Computed values

formula  system  theory  Wiberg bond order (WBO) of the niobium–nitrogen bond to the leaving group  central Nb atomic charge (IAO) [e]  IAO charge q(N) of the leaving atom [e]
fourth transition state in the aqueous cleavage of the Nb-N bond of NbO(OH)2-NHNbO(OH)2 (a cluster model of the oxidised surface of a nitride of Nb) by H3PO4  3 further explicit waters, etchant at 1 mol/L, a path on which the metal first binds the new group; at this point: Nb-N breaks  ωB97M-V/SMD//B3LYP-D4  0.06  1.84  -0.90